r2SCAN, against HSE06's band edges gives a Pd-for-In substitution in Ga₃InN₄ in #8 an EC − ED of 1.24 eV, an acceptor level above the VBM of 2.00 eV and a deepest defect level measured from the nearest band edge of 0.94 eV.
r2SCAN+rVV10, against HSE06's band edges predicts that a vanadium-for-In substitution in In₂CdSiAs₄ in #121 has an EC − ED of 0.90 eV and a deepest defect level measured from the nearest band edge of 0.07 eV.
a hydrogen-like model (on r2SCAN's band mass) predicts that Li in an interstitial position in Hg₂CuBSe₄ in #82 (remark: a hydrogen-like estimate) has an EC − ED of 0.00 eV and a deepest defect level measured from the nearest band edge of 0.00 eV.
r2SCAN+rVV10, against HSE06's band edges gives Br in an interstitial position in SnPbTe₂ in #166 an EC − ED of 0.49 eV, an acceptor level above the VBM of 0.16 eV and a deepest defect level measured from the nearest band edge of 0.16 eV.
r2SCAN, against HSE06's band edges predicts that an As-for-Ti substitution in Ti₃Zr₅Pb₈O₂₄ in #6 has an EC − ED of 1.62 eV, an acceptor level above the VBM of 2.01 eV, a deepest defect level measured from the nearest band edge of 1.62 eV, a defect-related photoluminescence (PL) peak energy of 0.75 eV and a classical barrier for nonradiative carrier capture of 0.12 eV.
r2SCAN+rVV10, against HSE06's band edges gives Cr on Si's site in CdI2-type SiS2 in P-3m1 an EC − ED of 1.97 eV, an acceptor level above the VBM of 0.75 eV and a deepest defect level measured from the nearest band edge of 0.75 eV.
r2SCAN+rVV10, against HSE06's band edges predicts that interstitial Zn in AgGaTeSe in I212121 has an EC − ED of 0.35 eV and a deepest defect level measured from the nearest band edge of 0.35 eV.
r2SCAN, against HSE06's band edges gives Zn in an interstitial position in AlLu₃O₆ in #148 an EC − ED of 1.79 eV, an acceptor level above the VBM of 5.25 eV and a deepest defect level measured from the nearest band edge of 1.79 eV.
r2SCAN, against HSE06's band edges predicts that N in an interstitial position in CaSr₃O₄ in #221 has an EC − ED of 3.07 eV, an acceptor level above the VBM of 2.31 eV and a deepest defect level measured from the nearest band edge of 2.31 eV.
r2SCAN+rVV10, against HSE06's band edges gives Br on Se's site in orthorhombic SiSe2 in Ibam an EC − ED of 1.15 eV, an acceptor level above the VBM of 2.03 eV and a deepest defect level measured from the nearest band edge of 1.15 eV.
r2SCAN, against HSE06's band edges gives a Cu-for-Ti substitution in SnTi₂O₆ in #162 an EC − ED of 2.83 eV, an acceptor level above the VBM of 0.77 eV and a deepest defect level measured from the nearest band edge of 1.13 eV.
r2SCAN, against HSE06's band edges gives interstitial Ag in X2-Sc2SiO5 in C2/c an EC − ED of 1.47 eV, an acceptor level above the VBM of 4.95 eV and a deepest defect level measured from the nearest band edge of 1.47 eV.
r2SCAN, against HSE06's band edges predicts that N in an interstitial position in Al₄GeO₈ in #12 has an EC − ED of 3.81 eV, an acceptor level above the VBM of 3.02 eV and a deepest defect level measured from the nearest band edge of 2.93 eV.
r2SCAN, against HSE06's band edges predicts that a Pd-for-Al substitution in aluminum nitride has an EC − ED of 4.15 eV, an acceptor level above the VBM of 2.80 eV and a deepest defect level measured from the nearest band edge of 2.80 eV.
a hydrogen-like model (on r2SCAN's band mass) predicts that interstitial Ga in Sn3GeO8 in Immm (remark: a hydrogen-like estimate) has an EC − ED of 0.02 eV.
r2SCAN+rVV10, against HSE06's band edges predicts that a Cr-for-In substitution in indium arsenide has an EC − ED of 0.27 eV and a deepest defect level measured from the nearest band edge of 0.16 eV.